Simulation summary

| formula | space group | case | method | result |
|---|---|---|---|---|
| intermetallic TaW5Mo | Fmm2 | - | MACE-MPA-0 (machine-learned potential) | formation energy -0.03 eV/atom |
| intermetallic TaRuCo2 | I4/mmm | +0.8% biaxial strain in the (001) plane | mBEEF | density of states within about 0.2 eV of the Fermi level 0.702 states/eV per atom; mean Fermi velocity 3.339 10⁵ m/s |